Calculated properties

AlTi₃N₄ (Pm-3m) | DFT (r2SCAN) (remark: metallic, and in good metals electrons carry most of the heat) | κ_el at 300 K from the Wiedemann–Franz relation 33 W/m-K | B/G ratio 1.43 | longitudinal wave velocity 10.4 km s⁻¹ | shear-wave speed c_s 6.28 km s⁻¹ | average sound velocity 6.95 km s⁻¹ | θ_D 985 K | glass limit of κ_lat 2.9 W/m-K
CaZn₂Al₂ (I4/mmm) | DFT (r2SCAN) (remark: metallic, and in good metals electrons carry most of the heat) | κ_el at 300 K from the Wiedemann–Franz relation 85 W/m-K | B/G ratio 1.63 | longitudinal wave velocity 5.64 km s⁻¹ | shear-wave speed c_s 3.28 km s⁻¹ | average sound velocity 3.64 km s⁻¹ | θ_D 406 K | glass limit of κ_lat 0.95 W/m-K
MgTi₃N (Pm-3m) | DFT (r2SCAN) (remark: metallic, and in good metals electrons carry most of the heat) | κ_el at 300 K from the Wiedemann–Franz relation 19 W/m-K | B/G ratio 1.74 | longitudinal wave velocity 7.98 km s⁻¹ | shear-wave speed c_s 4.55 km s⁻¹ | average sound velocity 5.06 km s⁻¹ | θ_D 616 K | glass limit of κ_lat 1.6 W/m-K
LiTbCu₂P₂ (P-3m1) | DFT (r2SCAN) (remark: metallic, and in good metals electrons carry most of the heat) | κ_el at 300 K from the Wiedemann–Franz relation 20 W/m-K | B/G ratio 1.51 | longitudinal wave velocity 5.22 km s⁻¹ | shear-wave speed c_s 3.10 km s⁻¹ | average sound velocity 3.43 km s⁻¹ | θ_D 414 K | glass limit of κ_lat 1.0 W/m-K
MoPt2-type WPt₂ | DFT (r2SCAN) (remark: metallic, and in good metals electrons carry most of the heat) | κ_el at 300 K from the Wiedemann–Franz relation 45 W/m-K | B/G ratio 2.14 | longitudinal wave velocity 4.95 km s⁻¹ | shear-wave speed c_s 2.66 km s⁻¹ | average sound velocity 2.97 km s⁻¹ | θ_D 357 K | glass limit of κ_lat 0.93 W/m-K
SrMgZn₂Ga₂ (P-3m1) | DFT (r2SCAN) (remark: metallic, and in good metals electrons carry most of the heat) | κ_el at 300 K from the Wiedemann–Franz relation 37 W/m-K | B/G ratio 1.55 | longitudinal wave velocity 4.48 km s⁻¹ | shear-wave speed c_s 2.64 km s⁻¹ | average sound velocity 2.92 km s⁻¹ | θ_D 317 K | glass limit of κ_lat 0.72 W/m-K
CaMnCoGe₂ (I-4m2) | DFT (r2SCAN) (remark: metallic, and in good metals electrons carry most of the heat) | electronic thermal conductivity at 300 K from the Wiedemann–Franz law (PBEsol) 27 W/m-K | B/G ratio 1.38 | longitudinal wave velocity 5.08 km s⁻¹ | shear-wave speed c_s 3.09 km s⁻¹ | average sound velocity 3.41 km s⁻¹ | θ_D 392 K | glass limit of κ_lat 0.94 W/m-K
Nb3Au2 (I4/mmm) | DFT (r2SCAN) (remark: metallic, and in good metals electrons carry most of the heat) | κ_el at 300 K from the Wiedemann–Franz relation 26 W/m-K | B/G ratio 3.07 | longitudinal wave velocity 4.61 km s⁻¹ | shear-wave speed c_s 2.20 km s⁻¹ | average sound velocity 2.47 km s⁻¹ | θ_D 282 K | glass limit of κ_lat 0.74 W/m-K
Pd₂CuAl₄ (P4/mmm) | DFT (r2SCAN) (remark: metallic, and in good metals electrons carry most of the heat) | κ_el at 300 K from the Wiedemann–Franz relation 99 W/m-K | B/G ratio 2.61 | longitudinal wave velocity 5.88 km s⁻¹ | shear-wave speed c_s 2.96 km s⁻¹ | average sound velocity 3.32 km s⁻¹ | θ_D 400 K | glass limit of κ_lat 1.1 W/m-K
Mg₃Co₂Ga₇ (C2/c) | DFT (r2SCAN) (remark: metallic, and in good metals electrons carry most of the heat) | electronic thermal conductivity at 300 K from the Wiedemann–Franz law (PBEsol) 19 W/m-K | B/G ratio 1.75 | longitudinal wave velocity 5.06 km s⁻¹ | shear-wave speed c_s 2.88 km s⁻¹ | average sound velocity 3.20 km s⁻¹ | θ_D 376 K | glass limit of κ_lat 0.94 W/m-K
Zr₂NiP₂ (P6₃/mmc) | DFT (r2SCAN) (remark: metallic, and in good metals electrons carry most of the heat) | κ_el at 300 K from the Wiedemann–Franz relation 23 W/m-K | B/G ratio 1.80 | longitudinal wave velocity 6.82 km s⁻¹ | shear-wave speed c_s 3.85 km s⁻¹ | average sound velocity 4.29 km s⁻¹ | θ_D 506 K | glass limit of κ_lat 1.3 W/m-K
V2RhC (P63/mmc) | DFT (r2SCAN) (remark: metallic, and in good metals electrons carry most of the heat) | κ_el at 300 K from the Wiedemann–Franz relation 31 W/m-K | B/G ratio 2.31 | longitudinal wave velocity 7.18 km s⁻¹ | shear-wave speed c_s 3.76 km s⁻¹ | average sound velocity 4.20 km s⁻¹ | θ_D 557 K | glass limit of κ_lat 1.6 W/m-K
Zr5Te4 (I4/m) | DFT (r2SCAN) (remark: metallic, and in good metals electrons carry most of the heat) | κ_el at 300 K from the Wiedemann–Franz relation 8.9 W/m-K | B/G ratio 2.07 | longitudinal wave velocity 4.12 km s⁻¹ | shear-wave speed c_s 2.23 km s⁻¹ | average sound velocity 2.49 km s⁻¹ | θ_D 252 K | glass limit of κ_lat 0.55 W/m-K
Y₂Rh₂Sb (Immm) | DFT (r2SCAN) (remark: metallic, and in good metals electrons carry most of the heat) | κ_el at 300 K from the Wiedemann–Franz relation 22 W/m-K | B/G ratio 3.36 | longitudinal wave velocity 4.56 km s⁻¹ | shear-wave speed c_s 2.10 km s⁻¹ | average sound velocity 2.37 km s⁻¹ | θ_D 255 K | glass limit of κ_lat 0.64 W/m-K
MgIrAgIn (F-43m) | DFT (r2SCAN) (remark: metallic, and in good metals electrons carry most of the heat) | κ_el at 300 K from the Wiedemann–Franz relation 86 W/m-K | B/G ratio 3.79 | longitudinal wave velocity 4.02 km s⁻¹ | shear-wave speed c_s 1.78 km s⁻¹ | average sound velocity 2.00 km s⁻¹ | θ_D 232 K | glass limit of κ_lat 0.64 W/m-K
La₂Cu₂In (P4/mbm) | DFT (r2SCAN) (remark: metallic, and in good metals electrons carry most of the heat) | κ_el at 300 K from the Wiedemann–Franz relation 9.4 W/m-K | B/G ratio 2.84 | longitudinal wave velocity 3.57 km s⁻¹ | shear-wave speed c_s 1.75 km s⁻¹ | average sound velocity 1.96 km s⁻¹ | θ_D 202 K | glass limit of κ_lat 0.47 W/m-K